Compound  Symmetry  Case  Method  Result
Mo₃WSe₈  No. 187  +1.5% uniaxial deformation along [112̄0], cell otherwise fixed  r²SCAN+D3(BJ)  strain energy per atom 2.634 meV per atom; uniaxial stress σ (positive in tension) 2.697 GPa
Ga2Al2PAs3  Fmm2  +1.5% biaxial strain in the (001) plane  r²SCAN+D4  strain energy per atom 3.844 meV per atom; average in-plane stress (σxx + σyy)/2 (tensile > 0) 1.837 GPa